First-principles data

- SrAl2Si2 (space group P-3m1, no. 164), neutral Sr_i defect, 45-atom supercell: PBE+D4 electronic density of states near the Fermi level (within about 0.4 eV) 0.157 states/eV per atom